First-principles data

| Compound | Space group | Functional | Remark | top zone-centre optical mode [cm⁻¹] |
|---|---|---|---|---|
| orthorhombic Ir2O8RuV | Immm | SevenNet-0 (machine-learned potential) | without LO-TO splitting | 646 |